Simulation summary

When the (131) surface of Sc6N5 (space group C2/m) (ending in Sc6N5 over Sc6N5) is calculated with DFT-r2SCAN, the azimuthally averaged tensile surface stress is 2.8 N/m.
We ran DFT-r2SCAN on the (100) surface of Ni5Ge (space group C2/m) (ending in half a plane of NiGe over 2 Ni) and found that its azimuthally averaged tensile surface stress is 2.9 N/m.
When the (20-1) surface of C8H4O4Sn (space group C2) (ending in H (out of HC) over HO (out of HCO), C, C (out of HCO), C (out of HC) and C) is calculated with r2SCAN+rVV10, the azimuthally averaged tensile surface stress is 0.2 N/m.
We ran DFT-r2SCAN on the AgLa2Si2(20-1) surface (space group C2/m) (top layer Si, then La) and found that its azimuthally averaged tensile surface stress is 1.1 N/m.
We ran DFT-r2SCAN on the Co3Mn4(11-20) surface (space group R-3) (top layer half a layer of Mn, then MnCo) and found that its azimuthally averaged tensile surface stress is 0.1 N/m.
We ran DFT-r2SCAN on the La5Pb3Ru(10-10) surface (space group P6_3/mcm) (top layer Pb, then La) and found that its azimuthally averaged tensile surface stress is 0.3 N/m.
When the Ba5Sn3(001) surface (space group I4/mcm) (top layer half a layer of Sn, then 2 Ba) is calculated with DFT-r2SCAN, the azimuthally averaged tensile surface stress is -0.2 N/m.
We ran DFT-r2SCAN on the S5Sc6Si(010) surface (space group C2/m) (top layer Sc2S2, then Sc2SiS) and found that its azimuthally averaged tensile surface stress is 1.2 N/m.